Simulation summary

Calculations on a vacuum-separated HfO2 (100) slab containing 6 cation planes and constructed from the non-centrosymmetric orthorhombic structure (space group Pca2_1) (polar axis c, 1×2 cell, bare, doped with 1 Ba for Hf and 1 O vacancy per 51 Å² cell, dopants in the second cation layer) with r2SCAN+rVV10 (remark: this method missed its lab check; includes a lasting rearrangement of the host) yield a Ba segregation energy with respect to the film middle (negative = segregation favored) of -0.723 eV per Ba.
Calculations on a vacuum-separated ZrO2 (100) slab containing 6 cation planes and constructed from the non-centrosymmetric orthorhombic structure (space group Pca2_1) (polar axis c, 1×2 cell, bare, doped with 1 Ba for Zr and 1 O vacancy per 51 Å² cell, dopants in the outermost cation layer) with r2SCAN+rVV10 (remark: this method missed its lab check; the doped film is only metastable) yield a Ba segregation energy with respect to the film middle (negative = segregation favored) of -2.677 eV per Ba.